Compound; Space group; System; Method; Result
Zn3Se2S; Cc; F on S's site; r2SCAN with HSE06 band edges; "(-1/+1) defect level above the top of the valence band 2.11 eV; (-1/+1) defect level below the bottom of the conduction band 0.56 eV"
Ba5Si2N6(021); P2_12_12_1; terminated by 2 Ba, with Ba, N, N and 2 Ba beneath, from the bulk band edges; HSE; valence band maximum below the vacuum level 2.34 eV